Crystal & Symmetry & System & Functional & Remark & Result \\
\hline
tetragonal hafnium silicate & I41/amd & Vac_O–H_i complex, charge -3, atom: Si with 1 H at 1.75 Å, 3 O at 1.76 to 1.79 Å and 1 Hf at 2.52 Å, 1.2 Å from the defect & DFT (r2SCAN) & - & Bader charge of Si (ground state) 1.68 e; change in the Bader charge of Si (from the perfect crystal) -1.51 e \\
the reaction SiH4* → SiH3* + H* on Mo(321) precovered with 10.8 F per nm² & - & 1.11 nm² cell & harmonic transition-state theory on r2SCAN+rVV10//rev-vdW-DF2 & the same calculation in rev-vdW-DF2 missed its lab check on clean surfaces' barriers; the layer rearranges into a higher form than its reference, and a lower one may exist; an adsorbed state may be short-lived; it may split as it lands; the saddle has no imaginary mode on a rigid slab & log10 of the forward rate constant in s⁻¹ (200 °C) 10.7; log10 of the forward rate constant in s⁻¹ (300 °C) 11.1; log10 of the forward rate constant in s⁻¹ (400 °C) 11.3 \\
HfH(NH2)F(a) → Hf(NH2)F(a) + H(a) on HfN(100)-Hf/N & - & - & harmonic transition-state theory on rev-vdW-DF2 & this method missed its lab check on barriers & log10 of the forward rate constant in s⁻¹ (200 °C) 6.5; log10 of the forward rate constant in s⁻¹ (300 °C) 7.7; log10 of the forward rate constant in s⁻¹ (400 °C) 8.5; log10 of the backward rate constant in s⁻¹ (300 °C, per site at unit coverages) 9.8 \\
amorphous indium-gallium oxide (1:2 In:Ga) & - & Ga atom (with a share of the trapped electrons; neighbours O at 1.92, 1.94 and 1.95 Å; nearest metal Ga at 2.68 Å; 1.64 Å from the defect) at an O vacancy (charge 0; the missing O was bonded to 3 Ga; nearest metals Ga at 1.5 Å, Ga at 1.6 Å, Ga at 2.6 Å, In at 3.1 Å and Ga at 3.4 Å) & DFT (r2SCAN) & a learned potential made the glass & gain of s electrons in the atom's sphere (relative to the same atom without the defect) 0.12 \\
abstraction Ru(CH2CHCHCH2)(PhEt)(g) + Br(g) → Ru(cyclo[C(CH2CH2)CHCHCHCHCH])(CH2CHCHCH2)(g) + HBr(g) & - & PhEt: ethylbenzene & PW6B95-D3(BJ)//ωB97X-D3(BJ) & the same calculation in ωB97M-V missed its lab check on transition metals' reaction enthalpies & reaction enthalpy at 298 K 56.8 kJ/mol \\
cubic boron nitride & F-43m & point defect Vac_N, total magnetic moment 0 μB for q = +3 and 1 μB for q = +2 & DFT (r2SCAN) & one charge would lose its carrier to a band; such values missed their lab check & emission width at 0 K (electron capture at charge +3) 0.68 eV \\
gas-phase dissociation Ti(vinyl)(NMe2)3 → Ti(vinyl)(NMe2)2 + NMe2 & - & - & r2SCAN-D4//ωB97X-D3(BJ) & not checked against measurements & bond dissociation energy at 0 K 3.35 eV \\
gaseous InCl(OiPr) & - & name: chloro(isopropoxo)indium & binary-encounter-Bethe (BEB) theory on G0W0 levels//ωB97X-D3(BJ) & this method missed its lab check & peak total electron-impact ionization cross section 18.3 Å² \\
amorphous carbon-doped silicon oxide (SiCOH) with a methyl/Si molar ratio of unity (represented by Si22C22O33H66) & - & reaction Si-CH3 + HBr → Si-Br + CH4 of one molecule with one Si-CH3 bond, attack on Si bonded to 2 O and 2 C, cleaving one 1.85 Å bond to C that carries 3 H and 1 Si, at 111°, 111° and 112° to that bond, site chosen for low product energy & transition-state theory on r2SCAN+rVV10 & not checked against measurements; the glass is a bond-switching model; no tunnelling or back reaction & log10 of the prefactor in s⁻¹ (including the zero-point term, 25 °C) 11.1; log10 of the rate constant in s⁻¹ (once the molecule is beside the bond, 400 °C) 1.2; log10 of the rate per bond in s⁻¹ (in equilibrium with the gas at 1 bar, 400 °C) -3.1; log10 of the prefactor in s⁻¹ (including the zero-point term, 400 °C) 11.4; log10 of the rate constant in s⁻¹ (once the molecule is beside the bond, 900 °C) 5.6; log10 of the rate per bond in s⁻¹ (in equilibrium with the gas at 1 bar, 900 °C) 0.6 \\
AlSb (F-43m) with Si replacing 3.12% of the Sb atoms (5.4×10²⁰ cm⁻³) & - & ordered neutral dopants, r2SCAN+rVV10 lattice parameters of the pristine host, spin-orbit coupling neglected & LAK on r2SCAN geometries & not checked against measurements & Fermi level below the valence band edge (undoped host with as many holes in jellium) 0.180 eV \\
added chlorine atom in amorphous Ru72B28 & - & single model cell, deepest site, distances to Ru of 2.30, 2.30, 2.32, 2.33, 2.49, 2.85 Å & DFT (r2SCAN) & a most stable site has a host atom moved to another place, and a lower one may have been missed; a learned potential made the glass & vibrational frequency of Cl in the fixed host (lowest of three modes) 295 cm⁻¹; vibrational frequency of Cl in the fixed host (middle of three modes) 308 cm⁻¹; vibrational frequency of Cl in the fixed host (highest of three modes) 344 cm⁻¹ \\
amorphous indium gallium zinc oxide with an atomic ratio of In:Ga:Zn = 5:1:6 & - & O atom (neighbours Ga at 1.82 Å (which has 4 O), Zn at 1.97 Å (4 O), Zn at 2.02 Å (5 O), Zn at 2.03 Å (5 O)), quenched sample #7, defects: none, rearranged to lower energy, broadening: 1 eV, energy calibration: measured ZnO peak & LAK with a full core hole on r2SCAN geometries & such values missed their lab check; a learned potential made the glass & onset of the O K-edge absorption (where the cross-section reaches 0.25 Mb) 532.79 eV; centroid of the O K-edge absorption (over 528 to 548 eV) 538.47 eV; peak energy of the O K-edge absorption (the only peak) 536.1 eV \\
Cl-transfer step from adsorbed Al(CH3)2Cl to the Rh(100) surface, Al(CH3)2Cl* → Al(CH3)2* + Cl* & - & - & harmonic transition-state theory on rev-vdW-DF2 & this method missed its lab check on barriers; it probably has a faster way to split & log10 of the forward rate constant in s⁻¹ (200 °C) 10.8; log10 of the forward rate constant in s⁻¹ (300 °C) 11.1; log10 of the forward rate constant in s⁻¹ (400 °C) 11.4; log10 of the backward rate constant in s⁻¹ (300 °C, per site at unit coverages) 8.5; log10 of the reaction probability per collision from the gas (300 °C) 0.0 \\
C2H3O2⁻ binding to [Pb(C2H3O2)(H2O)3]⁺ in water to give [Pb(C2H3O2)2(H2O)] with release of 2 H2O & - & ligand, in any protonation state: acetate & PBE0-D3(BJ)/SMD//B3LYP-D4 with 12 explicit outer waters & the same calculation in ωB97M-V/SMD missed its lab check; the method's mean absolute error on like measurements is 3.3 log units & log10 of the binding constant at 25 °C 2.3 \\
hydroxylated wurtzite ZnO(0001), with 5.6 bridging OH per nm² & - & surface Zn atom (bonded to 3 O, and to N of the adsorbate; 1.1 Å below the adsorbate-free surface's top heavy atom) beside the adsorbed product of the step O-H* + In(NMe2)3 → O-In(NMe2)2* + HNMe2, coverage 0.92 per nm² & r2SCAN+rVV10 & the slab has an unscreened polarization field; the product may have lower forms & shortest bond length Zn-O 1.96 Å; longest bond length Zn-O 2.04 Å; bond length Zn-N (to the adsorbate) 2.01 Å \\
4H-SiC & P63mc & Mg on Si's site next to P on C's site, 4H polytype, charge +2, spin 3/2, on the quasi-cubic site of C and the quasi-cubic site of Si, about C3v symmetry, nucleus: Si with 4 C at 1.85 to 1.93 Å, 1.89 Å from the atom with the most spin, mean of 3 alike & hybrid DFT (HSE06) & - & net spin on the atom (in its Voronoi cell) 0.013 electrons; net s spin on the atom (in its PAW sphere) -0.003 electrons; net p spin on the atom (in its PAW sphere) -0.001 electrons; net d spin on the atom (in its PAW sphere) 0.011 electrons \\
MgZnO2 (Pmc21) with Ga on 12.5% of the Zn sites (2.6×10²¹ cm⁻³) & - & ordered alloy, periodic array of neutral dopants, at the undoped r2SCAN lattice, no spin-orbit coupling & LAK on r2SCAN geometries & the same calculation in HSE06 missed its lab check & rise of the absorption edge (undoped host with as many electrons in rigid bands) 1.577 eV; optical effective mass (undoped host with as many electrons in rigid bands) 0.596 m_e; unscreened plasma energy (undoped host with as many electrons in rigid bands) 2.47 eV \\
aminated m-HfO2(001) (μ-NH2: 3.8 per nm², μ-OH: 3.8 per nm²) & - & recoil ejection of H from the surface, 6.002 eV primary knock-on atom H, 1.39 Å deeper than the outermost atom, 1 H–O bond to the slab, directed along the normal toward vacuum, 1.06 nm² cell, 0 K, one simulation & r2SCAN molecular dynamics & - & magnetic moment within the H's atomic spheres (at 1.63 fs) 0.00 μB; magnetic moment within the H's atomic spheres (at 3.59 fs) 0.00 μB; magnetic moment within the H's atomic spheres (at 6.4 fs) 0.24 μB; magnetic moment within the H's atomic spheres (at 13.51 fs) 0.36 μB; magnetic moment within the H's atomic spheres (at 23.12 fs) 0.38 μB; magnetic moment within the H's atomic spheres (at 32.08 fs) 0.38 μB \\
indium phosphide & - & O_P–O_P complex, charge +2, C2v symmetry, local vibrational mode: the 4th highest of 6, shared by the defect's O and O & DFT (r2SCAN) & the structure may be metastable in r2SCAN & isotope shift of the harmonic wavenumber (¹⁸O in place of ¹⁶O at both of the defect's O) -19.5 cm-1 \\
isolated Nb adatom at a close-packed step edge of Ni(100) & - & - & transition-state theory on r2SCAN+rVV10 with RPBE's prefactor & this method missed its lab check on barriers; the adatom is metastable, as it's lower once it enters or rearranges the surface & rate per path of descending the step by a hop (25 °C) 2.6e-16 s⁻¹; rate per path of descending the step by a hop (100 °C) 1.2e-10 s⁻¹; rate per path of descending the step by a hop (250 °C) 0.00033 s⁻¹; rate per path of descending the step by a hop (400 °C) 1.2 s⁻¹ \\
Ga2O3 with an amorphous structure & - & O atom (neighbours Ga at 1.85 Å (which has 5 O), Ga at 1.89 Å (4 O), Ga at 1.90 Å (5 O); 2.39 Å from the defect) at an O vacancy (charge +2; the missing O was bonded to 4 Ga; nearest metals Ga at 2.0 Å, Ga at 2.1 Å, Ga at 2.5 Å, Ga at 2.7 Å and Ga at 3.1 Å) & r2SCAN ΔSCF & not checked against measurements; a learned potential made the glass; without the cell's charged background, about 0.2 eV higher per unit of positive charge & core-level O 1s binding-energy shift (relative to its element's mean in the defect-free film) 0.38 eV \\
amorphous indium-zinc oxide (5:1 In:Zn) & - & O atom (bonded to 4 In; 3.64 Å from the defect) at interstitial H (charge -1; as a hydroxyl; nearest metals Zn at 2.4 Å, In at 2.6 Å, In at 2.9 Å, In at 3.0 Å and In at 3.0 Å) & HSE06 on r2SCAN geometries & such values missed their lab check; a learned potential made the glass; the structure isn't a minimum in HSE06; it may ionize in a larger cell; metals trap two of the electrons, and in HSE06 such forms are almost never as stable as charge +1; includes a lasting rearrangement of the glass & quadrupole coupling C_Q of ¹⁷O 0.97 MHz \\
α-quartz GeO2 & P3121 & Al on Ge's site next to Si on Ge's site, charge 0, spin 1/2, about C1 symmetry, nucleus: Ge with 4 O at 1.72 to 1.75 Å, 3.96 Å from the atom with the most spin & hybrid DFT (HSE06) & HSE06, which gave the structure, may spread the hole too far & quadrupole coupling eQVzz/h of ⁷³Ge 17.5 MHz; field-gradient asymmetry η 0.56; net spin on the atom (in its Voronoi cell) -0.001 electrons; net s spin on the atom (in its PAW sphere) -0.001 electrons; net p spin on the atom (in its PAW sphere) -0.001 electrons; net d spin on the atom (in its PAW sphere) 0.001 electrons \\
W & Im-3m & free-standing 1.12 nm thick (110) film, 5 atomic layers, with 7 O atoms/nm² adsorbed in an ordered layer on the top face & RPBE on rescaled r2SCAN geometries & - & density of states at the Fermi level (per atom of the conductor) 0.594 states/(eV atom) \\
the aqueous cleavage of the Si-H bond of SiH(CH3)2-H (a cluster model of hydrogen-rich SiC or SiCO) by HF2⁻ & - & 3 further explicit waters, etchant at 1 mol/L, direct path with no adduct & ωB97M-V/SMD//B3LYP-D4 & this method missed its lab check & electronic energy of the reactant complex relative to the separated reactants -17.5 kJ/mol; electronic energy of the transition state relative to the separated reactants (Si-F forms, Si-H breaks and H transfer) 60.1 kJ/mol; electronic energy of the product complex relative to the separated reactants -74.7 kJ/mol \\
α-alumina & R-3c & point defect Co_Al, charge -2, spin 1, about C3 symmetry, nucleus: Al with 6 O at 1.77 to 2.02 Å, 3.18 Å from the atom with the most spin, mean of 3 alike & PBEsol on HSE06 geometries & the isotropic part lacks core polarization & isotropic ²⁷Al hyperfine coupling a -0.63 MHz; axial ²⁷Al hyperfine coupling b (A∥ = a + 2b) 0.60 MHz \\
Cu diffusion along the coincidence interface of Rh(111) with Si-terminated 3C-SiC(111) & - & matched at 4:3 surface cells, rotated by 30°, SiC strained by 0.7% and 0.7% & RPBE & the same calculation in r2SCAN missed its lab check; an idealized interface; may depend on the cell's width & segregation energy from its most stable site in bulk Rh (negative if bound) -0.22 eV \\
dimerized Ge(100) (2×1) with a single H chemisorbed on every dimer atom & - & recoil ejection of GeH from the surface, single MD trajectory, GeH launched as one body with 7.703 eV at 25° to the outward normal in a random unobstructed azimuth, anchored by 3 Ge-Ge bonds, Ge 1.45 Å under the highest atom, 1.28 nm² cell, 0 K & r2SCAN molecular dynamics & - & gain in potential energy (at 13.2 fs) 1.03 eV; gain in potential energy (at 28.33 fs) 3.10 eV; gain in potential energy (at 45.68 fs) 4.58 eV; gain in potential energy (at 69.37 fs) 4.85 eV; gain in potential energy (at 99.1 fs) 5.92 eV; gain in potential energy (at 134.16 fs) 6.03 eV \\
one C atom on free-standing monolayer h-BN with a six-atom hole (one ring) & - & where it lands & r2SCAN+rVV10 & - & net spin moment 2 μB \\
tetragonal MgZnSe2 & P-4m2 & point defect N_i, ordered phase of the alloy & r2SCAN+rVV10 & the spin is unsure; a lower state may be missing & unpaired electrons (charge +1) 2; unpaired electrons (charge 0) 1; unpaired electrons (charge -1) 0.0; local moment on the N atom (charge +1, in its PAW sphere) 0.63 μB; local moment on the N atom (charge 0, in its PAW sphere) 0.49 μB \\
clean Cu(111) & - & band of the C-O stretch of CO bonded to Mo (the lower in wavenumber of 2 such; 4 modes per cell) at the reacting site after the step Mo(CO)6 → Mo(CO)5* + CO*, 0.9 nm² per periodic cell & r2SCAN+rVV10 & such values missed their lab check in r2SCAN+rVV10; the product may have lower forms & harmonic wavenumber (intensity-weighted mean) 2022 cm-1 \\
Hf-O bond-breaking reaction in wet etching of Hf silicate by aqueous H3PO4 (cluster model Hf(OSiH3)2(OH)-OSiH3) & - & extra explicit waters: 3, etchant: 1 M, path: new group binds to the metal first & ωB97M-V/C-PCM//B3LYP-D4 & this method missed its lab check; includes the metal's uptake of water; the metal may hold too few waters; forms with a further bridge, which can be much lower, were left out & Gibbs energy of the reactant complex relative to the separated reactants (25 °C) -76.5 kJ/mol; Gibbs energy of the first transition state relative to the separated reactants (Hf-O forms, 25 °C) -33.9 kJ/mol; Gibbs energy of the first intermediate relative to the separated reactants (with the bond whole and a new group other than water on the metal, 25 °C) -108.4 kJ/mol; Gibbs energy of the second transition state relative to the separated reactants (2 H transfers, 25 °C) -73.7 kJ/mol; Gibbs energy of the second intermediate relative to the separated reactants (with the bond whole and a new group other than water on the metal, 25 °C) -79.4 kJ/mol; Gibbs energy of the third transition state relative to the separated reactants (Hf-O breaks, 25 °C) -43.8 kJ/mol \\